Computed values

With r2SCAN, we obtain for a Zn atom (neighbours O at 1.83, 1.88 and 1.97 Å; nearest metal Zn at 2.80 Å; 2.24 Å from the defect) at interstitial H (charge +1; as a hydroxyl; nearest metals Zn at 2.2 Å, Ga at 2.4 Å, Zn at 2.6 Å, Zn at 2.7 Å and In at 2.7 Å) in amorphous InGaZnO<sub>4</sub> cooled from the melt at 270 K/ps (remark: such values missed their lab check; a learned potential made the glass) a quadrupole coupling C_Q of ⁶⁷Zn of 49.2 MHz and a field-gradient asymmetry η of 0.62.